Computed values

Zn4Se3S (I-42m) (temperature: 300, bands: hse06, carriers: electrons, doping: 19) was studied in AMSET (r2SCAN's bands fitted to HSE06's, with spin-orbit coupling), where its AMSET thermopower at n = 10¹⁹ cm⁻³ and T = 300 K equals -104 uV/K, its AMSET-calculated power factor (PF) at 300 K, maximised over electron concentration equals 5.7 μW/(cm K²), its AMSET power factor at 300 K and optimal electron doping along the most favourable axis equals 5.7 μW/(cm K²), its best-to-worst-axis S²σ ratio at 300 K from AMSET, at the electron concentration that maximizes the best-axis S²σ equals 1.0 and its ZT at optimal n-type doping (T = 300 K, assumed κL) equals 0.15.
indium monotelluride (P63/mmc) (temperature: 300, bands: hse06, carriers: electrons, doping: 19) was studied in AMSET without the carriers' screening of phonons (r2SCAN's bands fitted to HSE06's, with spin-orbit coupling), where its AMSET thermopower at n = 10¹⁹ cm⁻³ and T = 300 K equals -240 uV/K, its AMSET-calculated power factor (PF) at 300 K, maximised over electron concentration equals 15.6 μW/(cm K²), its AMSET power factor at 300 K and optimal electron doping along the most favourable axis equals 18.1 μW/(cm K²), its best-to-worst-axis S²σ ratio at 300 K from AMSET, at the electron concentration that maximizes the best-axis S²σ equals 1.3 and its ZT at optimal n-type doping (T = 300 K, assumed κL) equals 0.35.